{"compound": "ScGeTe₃", "space_group": "P2₁/m", "method": "r2SCAN+rVV10", "Te 5s-band center vs. EF (occupied states) [eV]": -10.74, "Te 5p orbital occupancy per atom": 4.4, "Te 5p-band center vs. EF (occupied states) [eV]": -2.18}
{"compound": "Zr₅GaSb₂", "space_group": "I4/mcm", "method": "DFT-r2SCAN", "interband imaginary permittivity ε″ at 3 eV": 11, "interband imaginary permittivity ε″ at 5 eV": 9.4}
{"compound": "Ba₅Y₈Zn₄O₂₁", "space_group": "I4/m", "method": "DFT-r2SCAN", "energy above the ground-state hull [meV/atom]": 0.0, "cohesive energy [eV/atom]": 6.01, "ρ_calc [g/cm³]": 6.13}
{"compound": "TlAgPuS₃", "space_group": "Cmcm", "method": "DFT-r2SCAN", "Pu 5f orbital occupancy per atom": 5.1, "occupied Pu 5f band center relative to the valence band maximum [eV]": -1.44, "S 3p orbital occupancy per atom": 4.5, "occupied S 3p band center relative to the valence band maximum [eV]": -2.45}
{"compound": "LaGeSbO6", "space_group": "P312", "method": "DFT-r2SCAN", "Vzz(La) [×10²¹ V/m²]": -11.7, "quadrupole asymmetry parameter for lanthanum": 0.00, "magnitude of CQ(La) [MHz]": 58.4, "highest-frequency La NQR line [MHz]": 12.5, "Vzz(Ge) [×10²¹ V/m²]": 0.89, "quadrupole asymmetry parameter for germanium": 0.00}
{"compound": "CuInTiTe3", "space_group": "Cmcm", "method": "r2SCAN+rVV10", "average volume of copper atoms by Bader partitioning [Å^3]": 14.4, "average volume of indium atoms by Bader partitioning [Å^3]": 25.0, "average volume of titanium atoms by Bader partitioning [Å^3]": 11.5, "average volume of tellurium atoms by Bader partitioning [Å^3]": 33.6}
{"compound": "Ba₈Bi₆O₂₁", "space_group": "P1̄", "method": "DFT-r2SCAN", "V/N [Å^3/atom]": 16.9}
{"compound": "CrFeB₃", "space_group": "Cmcm", "method": "DFT-r2SCAN", "single-crystal elastic constant C44 [GPa]": 228, "single-crystal elastic constant C55 [GPa]": 190, "single-crystal elastic constant C66 [GPa]": 174}